Simulation summary

Formula  Space group  Functional  Result
Ta7Fe6  R-3m  r2SCAN  mean linear thermal expansion (100 K) 3.9 ppm/K; mean linear thermal expansion (200 K) 5.6 ppm/K; mean linear thermal expansion (300 K) 6.1 ppm/K; mean linear thermal expansion (400 K) 6.2 ppm/K; mean linear thermal expansion (500 K) 6.3 ppm/K; mean linear thermal expansion (700 K) 6.3 ppm/K
Ba3AlN3  P63/m  r2SCAN  isochoric specific heat at 298 K 0.309 J/(g K)